Simulation summary

crystal  case  method  remark  result
reaction HCOOH* → HCO* + OH* on Ru(0001) precovered with 1.3 dmpd per nm²  1.59 nm² cell, dmpd: 2,4-dimethylpentadienyl  r2SCAN+rVV10//rev-vdW-DF2  the same calculation in rev-vdW-DF2 missed its lab check on clean surfaces' barriers  activation barrier relative to the adsorbed reactant 0.16 eV
decomposition of surface-bound CH3OH to surface-bound CH3O and H on Rh(211) with 2.8 coadsorbed CH2CHCH2 per nm²  1.07 nm² of surface per periodic cell  rev-vdW-DF2  this method missed its lab check on clean surfaces' barriers  activation barrier relative to the adsorbed reactant 0.70 eV; reverse Ea relative to isolated adsorbed products 0.96 eV; transition-state energy relative to that on the clean surface, both referenced to the gas phase 0.39 eV